Calculations on GaAl2P2As (#119) (+3% biaxial strain in the (001) plane) with r2SCAN yield a strain normal to the (001) plane of -2.832 %.
With HSE06, we obtain for Sc2AlN3 (#139) (+1% biaxial strain in the (001) plane) a strain normal to the (001) plane of -0.656 %.
With r2SCAN, we obtain for Ca4AuCu (#97) (-2% biaxial strain in the (001) plane) a strain normal to the (001) plane of 1.317 %.